Compound & Space group & Case & Functional & Remark & Result \\
\hline
Sr2Ge4Sb3As & Cm & - & PBEsol & without LO-TO splitting & highest optical phonon frequency at Γ 190 cm⁻¹ \\
CuNiRh & No. 156 & - & PBEsol+SOC & - & magnetization M 0.37 μ_B/atom \\
In$_{2}$Ag & No. 123 & - & HSE06 & - & density of states N(E) averaged over approximately E$_{F}$ ± 0.2 eV 0.273 states/eV per atom \\
Al$_{2}$GaInN$_{4}$ & No. 38 & biaxial ε$_{∥}$ = -1%, (001) plane & PBEsol on HSE06 bands with spin–orbit coupling & - & spherically averaged electron mobility μ$_{n}$ (300 K) 1017 cm²/(V s); mean electron mobility in the plane of strain at 300 K 1035 cm²/(V s); 300 K electron mobility, perpendicular to the plane of strain 982.9 cm²/(V s); direction-averaged hole drift mobility at 300 K 72.07 cm²/(V s); hole mobility at 300 K averaged over directions in the strained plane 86.11 cm²/(V s); hole mobility perpendicular to the strained plane at 300 K 43.99 cm²/(V s) \\